According to DFT (r2SCAN), PbHg3Se4 (#31) has a hole effective mass mh* harmonically averaged over directions of 0.966 m_e.